| Compound | Symmetry | System | Theory | Remark | Result | lab value |
|---|---|---|---|---|---|---|
| Rh(111) with 1.0 Br/nm² on the terrace | - | etch step *Rh + *Br → RhBr(g) (the Rh is an adatom, and takes Br from the terrace), lateral cell area of 0.99 nm² | RPBE//r2SCAN+rVV10 | not checked against measurements; its electronic state is in doubt; r2SCAN+rVV10's magnetism here may be an artefact; the open-shell product is less sure | reaction energy (to the separated products) 3.07 eV; desorption energy of the gaseous product 3.17 eV | - |
| amorphous HfO2 with 6.7 OH/nm² | - | reaction O-H* + Hf(NMe2)4 → O-Hf(NMe2)3* + HNMe2 (Hf(NMe2)4 = tetrakis(dimethylamido)hafnium) at a full inhibitor layer of bis(dimethylamino)dimethylsilane (bound by SiMe2(NMe2)2 + H* → SiC4H12N* + C2H7N; 1.7 per nm²), lateral cell area: 1.19 nm² | ωB97M-V//r2SCAN+rVV10 | not checked against measurements; includes a rearrangement of the surface; one patch of a glass that a learned potential made | reaction energy (from the separated reactants to the adsorbed products) -1.55 eV; reaction energy (from the separated reactants to the separated products) -0.76 eV | - |
| chlorine-terminated silicon (100) in the 2×1 reconstruction (one Cl at each end of every dimer) | - | one impact of a neutral 35 eV Ar atom, incident along the normal, on a line that passes 1.91 Å from Si 1.2 Å below the top and 0.14 Å from Si 2.5 Å below the top, slab at 0 K, at the moment of the greatest force on the projectile | r2SCAN+rVV10 on r2SCAN geometries | not checked against measurements; one trajectory, not a mean | potential energy (relative to the slab at rest and the projectile far away) 17.99 eV | - |
| Ti(OiPr)4 adsorbed on fluorinated β-Ga2O3(010), with 2.9 terminal F and 8.7 bridging F per nm² | - | molecular adsorbate, areal density 0.49 nm⁻² | r2SCAN+rVV10 | the surface is metastable, as it has a lower form | shortest bond from adsorbate Ti to surface F 2.00 Å; shortest bond from adsorbate O to surface Ga 1.92 Å; largest change in Ti-O bond length on adsorption 0.195 Å; largest change in C-O bond length on adsorption 0.077 Å; largest change in C-C bond length on adsorption -0.011 Å | - |
| vapor-phase BH(OH) splitting into neutral BH and OH fragments | - | - | ωB97M-V//ωB97X-D3(BJ) | not checked against measurements | bond dissociation energy at 0 K 5.52 eV | - |
| gas-phase reaction NH3 + Si(CH3)(OSiH3)3 → CH4 + Si(NH2)(OSiH3)3 | - | second reactant: a molecular model of a methyl; surface modeled: a low-k organosilicate | ωB97X-D3(BJ) | - | H-N distance (reacting bond in the first reactant) 1.01 Å; H-N Mayer bond order (reacting bond in the first reactant) 1.00; Si-C distance (reacting bond in the second reactant) 1.84 Å; Si-C Mayer bond order (reacting bond in the second reactant) 1.22; Hirshfeld charge on the Si at the reaction site in the second reactant 0.57 e | - |
| amorphous-phase HfF4 | - | ligand transfer F* + AlCl(CH3)2 → Cl* + AlF(CH3)2, which hands Cl to a top Hf atom (originally bonded to 6 F), lateral cell area of 1.39 nm² | HSE06-D3(BJ)//r2SCAN+rVV10 | r2SCAN+rVV10 missed its lab check on barriers; a barrierless path may exist; a lower path may exist; much of the barrier may be the way back from a partly reacted state; one site of one small amorphous model | transition-state energy (relative to the separated reactants) -0.81 eV; reverse barrier (from the adsorbed products) 0.67 eV | - |
| amorphous In-Ga-Zn-O (In:Ga:Zn = 2:1:3) | - | O atom (bonded to 1 In, 1 Ga and 1 Zn; 3.70 Å from the defect) at interstitial H (charge +1; as a hydroxyl; nearest metals Ga at 2.4 Å, In at 2.6 Å, In at 2.7 Å, In at 2.8 Å and In at 3.1 Å) | LAK on r2SCAN geometries | such values missed their lab check; a learned potential made the glass | quadrupole coupling C_Q of ¹⁷O 4.55 MHz | - |
| 180° domain wall on (100) in ferroelectric orthorhombic Pca2_1 HfO2 with N substituted for O at the wall | - | same tetragonal distortion in both domains, no polar-layer offset, q = -1, defect at nonpolar parent coordinates (0.25, 0.25, 0.25), 4-coordinate O site, 51 Å² of DW per defect | HSE06 on r2SCAN+rVV10 geometries | not checked against measurements; the fixed cell favours places midway through a step; uncorrected for its images' field, which can attract the wall | binding energy to the wall (positive if they attract) 0.085 eV | - |
| Cl2 on unpassivated Cu2O(111) | - | coverage 0.81 per nm², reacted: split into 2 × Cl (on Cu), 1 Cl-Cl bond opened | rev-vdW-DF2//r2SCAN+rVV10 | not checked against measurements; the gap nearly closes, so it's sensitive to the cell and method; distant slab atoms move, so it may depend on the cell's size; the surface is metastable, as it has a lower form | reactive adsorption energy from the gas (negative if exothermic) -3.94 eV | - |
| hexagonal MgYZn | #189 | crystal structure from r2SCAN | HSE06 + Boltzmann transport with a constant mean free path | not checked against measurements | transverse orbital magnetoresistance Δρ/ρ (averaged over three axes, with field times mean free path at 100 T nm) 2.8 %; transverse orbital magnetoresistance Δρ/ρ (averaged over three axes, with field times mean free path at 1000 T nm) 61 %; longitudinal orbital magnetoresistance Δρ/ρ (averaged over three axes, with field times mean free path at 100 T nm) 1.4 %; longitudinal orbital magnetoresistance Δρ/ρ (averaged over three axes, with field times mean free path at 1000 T nm) 27 % | - |
| gaseous PH(OMe) | - | name: hydrido(methoxo)phosphorus | ωB97M-V//ωB97X-D3(BJ) | - | change in the cation's energy on relaxing from the neutral's geometry -0.31 eV; change in the anion's energy on relaxing from the neutral's geometry -0.28 eV | - |
| hexagonal close-packed Os | - | - | RPBE | - | lattice constant a 2.7639 Å; lattice constant c 4.3605 Å | a = 2.735, c = 4.318 Å (hcp) |
| gas-phase dissociative electron attachment e⁻ + SiF3(NEtMe) → SiF2(NEtMe) + F⁻ | - | - | PBE0-D3(BJ)//ωB97X-D3(BJ) | not checked against measurements | thermochemical threshold energy at 0 K 3.49 eV | - |
| FeSi-type RuSi | P213 | interstitial O | DD-RSH-CAM | a further charge may be stable; a lower state may be missing; this method missed its lab check | only stable charge 0.00 e | - |
| monoclinic GaInO4Zn | #10 | point defect Zn_Ga, Ga and Zn ordered in rows, charge +1, spin 1, about Cs symmetry, nucleus: O with 1 Ga at 1.93 Å and 2 Zn at 2.05 to 2.08 Å, with the most spin, mean of 2 alike | DD-PBE0 on HSE06 geometries | - | isotropic ¹⁷O hyperfine coupling a -25.0 MHz; axial ¹⁷O hyperfine coupling b (A∥ = a + 2b) -57.1 MHz; quadrupole coupling eQVzz/h of ¹⁷O -11.4 MHz; net spin on the atom (in its Voronoi cell) 0.740 electrons | - |
| intermediate in the insertion channel leading to MoO(SiCl3)Cl2 in the gas-phase MoOCl3 + SiCl2 reaction | - | doublet, with both the old and the new bonds | r2SCAN-D4//ωB97X-D3(BJ) | not checked against measurements | enthalpy at 298 K relative to the separated reactants -134.2 kJ/mol | - |
| amorphous SiO2 with 4.1 OH/nm² | - | reaction O-H* + Si(OH)(OtBu)3 → O-Si(OH)(OtBu)2* + tBuOH (Si(OH)(OtBu)3 = tris(tert-butoxy)(hydroxy)silane), lateral cell area: 1.45 nm² | r2SCAN+rVV10 | this method missed its lab check on barriers; one patch of a glass that a learned potential made; the slab has a lower form | activation barrier (from the adsorbed state) 1.35 eV; transition-state energy (relative to the separated reactants) -0.19 eV | - |
| dissociation of adsorbed Mo(CH3)Cl into adsorbed Mo(CH3) and Cl on Mo(321) | - | - | RPBE//rev-vdW-DF2 | this method puts whole depositions too far uphill | reaction energy (each species adsorbed separately) -0.43 eV | - |
| gaseous MoBr2(CO)4⁺ | - | doublet, cation of: dibromotetracarbonylmolybdenum | ωB97X-D3(BJ) | - | Mo-Br distance (center to ligand) 2.393 Å; Mo-C distance (center to ligand) 2.152 Å; Br-Mo-Br angle 180 degrees; Br-Mo-C angle 90 degrees; smallest C-Mo-C angle 86 degrees; largest C-Mo-C angle 180 degrees | - |
| gas-phase reaction Pd(PMe3)4 → Pd(PMe3)3 + PMe3 | - | - | a collision-limit estimate on PBE0-D3(BJ) | not checked against measurements | log10 of an upper bound on the high-pressure rate constant in s⁻¹ (200 °C) 10.8; log10 of an upper bound on the high-pressure rate constant in s⁻¹ (300 °C) 12.6 | - |
| GaN with 41.7% cation-site Er doping in the layered-hexagonal (h-BN-type) phase, layers held planar | - | stress-free, Ga28Er20N48 SQS supercell, one configuration | r2SCAN+rVV10 | - | effective coordination number of Ga 3.7; mean bond length of Ga 1.999 Å; effective coordination number of Er 4.7; mean bond length of Er 2.258 Å; effective coordination number of N 3.7; mean bond length of N 2.076 Å | - |
| clean β-Si3N4(0001) surface | - | O atom (in C5H7O2; bonded to C, and to Si of the surface; accepting an H bond from N; one of 2 alike) of reacted acetylacetone (enol) (split into C5H7O2 (on N and Si) and H (on N)), surface concentration Γ = 0.67 nm⁻² | PBEsol ΔSCF on r2SCAN+rVV10 geometries | not checked against measurements; the surface is metastable, as it has a lower form; other products may be lower | core-level O 1s binding-energy shift (relative to O bonded to C in gaseous Hacac) -0.01 eV | - |
| a free-standing (110) film of 10 cation layers cut from zinc blende (F-43m) GaN | - | indexed on a 4.5 × 4.5 × 4.5 Å cell, bare | r2SCAN+rVV10 | not checked against measurements; the k-mesh can miss a band edge | electron affinity (from the bulk band edge, mean of both faces) 4.03 eV | - |
| sp²-hybridized amorphous BN | - | one H2 molecule, energetically preferred site in one glass model, centered 2.85 Å from the nearest atom of the unperturbed network, closest approach H–B at 2.69 Å | r2SCAN on r2SCAN+rVV10 geometries | not checked against measurements; the glass is a bond-switching model; for the intact gas, which may also react with the glass | solution energy (from the free gas, negative if bound) -0.05 eV | - |
| O2 on S's site in free-standing monolayer 1T-ZrS2 | - | - | r2SCAN+rVV10 | the same atoms are lower as another defect; not checked against measurements | formation energy when neutral (from O2 gas and α-S) -3.79 eV | - |
| an extra Ru atom in amorphous Ta2O5 | - | charge +3, mean over cells | HSE06 on r2SCAN geometries | not checked against measurements; a learned potential made the glass; a lower path may be missing | barrier to migrate 10 Å from its lowest site 2.43 eV | - |
| the reaction cyclo[CH(SiCl2)CHCHCHCH]* → cyclo[CH(SiCl)CHCHCHCH]* + Cl* on Co/Si-terminated CoSi(100) | - | - | optB88-vdW//rev-vdW-DF2 | the same calculation in rev-vdW-DF2 missed its lab check | activation barrier from the adsorbed reactant 0.29 eV | - |
| the aqueous cleavage of the Si-N bond of Si(NH2)2(OH)-NHSiH3 (a cluster model of silicon nitride) by H2SO4 | - | 3 further explicit waters, etchant at 1 mol/L, its parts already together, associative path | LC-ωPBE-D3(BJ)/SMD//B3LYP-D4 | this method missed its lab check; the change with temperature is unreliable; probably overstates the barrier, as another protonated group would leave first; ωB97M-V's Si-N barriers are far below those from measured etch rates | log10 of the Eyring rate per bond in s⁻¹ (80 °C, 1 mol/L of preassociated etchant) 7.6; log10 of the Eyring rate per bond in s⁻¹ (160 °C, 1 mol/L of preassociated etchant) 8.5 | - |
| interstitial C at the Σ27 35.4° asymmetric GB (1 -4 1)/(-11 -4 5) in fcc Cu | - | 65 sites prescreened with a machine-learned potential, this one at rank 47 from the most stable, 1.23 solute atoms per square nanometre | LAK + Landauer transport | the same calculation in r2SCAN missed its lab check on pure metals' clean boundaries | specific resistance added to the clean boundary's 0.114 fΩ m²; specific resistance 0.285 fΩ m²; mean electron reflection probability 24.3 %; Landauer conductance per area 0.8541 ×10¹⁵ S/m² | - |
| hydroxylated wurtzite ZnO(0001), with 5.6 bridging OH per nm² | - | Cl atom (in ClMoO2; bonded to Mo, and to Zn of the surface) of the adsorbed product of the step O-H* + MoO2Cl2 → O-MoO2Cl* + HCl, coverage 0.92 per nm² | r2SCAN ΔSCF on r2SCAN+rVV10 geometries | not checked against measurements; the slab has an unscreened polarization field; the product may have lower forms | core-level Cl 2p3/2 binding-energy shift (relative to Cl bonded to Mo in gaseous MoO2Cl2) -4.81 eV; initial-state part of the Cl 2p3/2 shift (relative to Cl bonded to Mo in gaseous MoO2Cl2) -3.46 eV; final-state (screening) part of the Cl 2p3/2 shift (relative to Cl bonded to Mo in gaseous MoO2Cl2) -1.35 eV | - |
| dimerized (100) face of Si0.5Ge0.5, each dimer carrying OH on its silicon atom and H on its germanium atom, with the OH groups zigzagging from side to side along the row | - | C atom (in C2H4O2; bonded to 2 O and C, and to Ge of the surface) of reacted acetic acid (inserted into a surface Ge-Si bond), surface concentration Γ = 0.82 nm⁻² | r2SCAN ΔSCF on r2SCAN+rVV10 geometries | not checked against measurements; one random arrangement of the alloy; other products may be lower | core-level C 1s binding-energy shift (relative to C bonded to 2 O and C in gaseous AcOH) -3.49 eV; initial-state part of the C 1s shift (relative to C bonded to 2 O and C in gaseous AcOH) -0.21 eV; final-state (screening) part of the C 1s shift (relative to C bonded to 2 O and C in gaseous AcOH) -3.28 eV | - |